Computed values

PBE+D3(BJ) predicts that V2WMoS8 in Pmm2, no. 25 (-0.8% isotropic strain within the (010) plane) has a lattice parameter along the a axis of 3.120 Å, a length of lattice vector b of 11.82 Å, a unit-cell parameter c of 5.414 Å, a calculated density of 5.307 g/cc, a ⟨d_NN⟩ of 2.348 Å and a smallest first-neighbour distance of vanadium of 2.333 Å.

DFT (LDA) predicts that HfZrMoN3 in P3m1, no. 156 (+2.4% isotropic strain within the (0001) plane) has a density of electronic states g(E) within roughly 0.4 eV on either side of the Fermi level of 0.423 states/eV per atom, a strain energy per atom of 19.95 meV per atom and an avg. in-plane stress (+ = tension) of 12.31 GPa.

PET-OMAD-S (machine-learned potential) gives Hf2VCN2 in Imm2, no. 44 (-4.5% (010) biaxial strain, out-of-plane dimension fixed) (remark: not the ground state) a strain energy per atom of 103.3 meV per atom and an avg. in-plane stress (+ = tension) of -38.97 GPa.

DFT-PBEsol gives MnZnO3 in R32, no. 155 (+1.5% isotropic strain within the (0001) plane) a highest spin moment of any atom of 2.258 μ_B, a strain energy per atom of 4.592 meV per atom and an avg. in-plane stress (+ = tension) of 5.137 GPa.